| compound | symmetry | system | measured | method | remark | result |
|---|---|---|---|---|---|---|
| monoclinic Pb<sub>7</sub>PtAl<sub>16</sub>Se<sub>16</sub>S<sub>16</sub> | C2 | - | - | HSEsol | - | calculated energy gap 2.57 eV |
| triclinic Co<sub>2</sub>Mn<sub>4</sub>O<sub>11</sub> | P-1 | - | - | r²SCAN | - | K<sub>0</sub> 227 GPa |
| rhombohedral MnW<sub>6</sub>O<sub>12</sub>(12-32) slab | R-3 | - | - | r²SCAN | perhaps lowered by a distortion | surface formation energy 2.17 J/m^2 |
| AlMoO3 | P21/m | - | - | r²SCAN+U | - | V/N 11.9 Å³ per atom |
| tetragonal manganese monosilicide | P4/mmm | - | MnSi (P213): formation enthalpy -14.48 kcal/mol (298 K) | r²SCAN | - | enthalpy of formation -0.17 eV atom⁻¹ |
| orthorhombic TaAsO<sub>4</sub> | Pna2<sub>1</sub> | - | - | DD-RSH-CAM with spin-orbit coupling | - | offset of the lowest direct gap above the band gap calculated with DD-RSH-CAM 0.06 eV |
| tetragonal ZnSi<sub>3</sub>C<sub>2</sub>N<sub>2</sub> | P-4m2 | - | - | r²SCAN | - | ionisation energy of a hydrogen-like donor 66.0 meV; donor Bohr radius 11.4 Å; static dielectric constant for point-charge screening 9.5 |
| MgHfZr4N6 | P-3m1 | (10-14) surface | - | r²SCAN | - | surface formation energy 1.49 J/m^2 |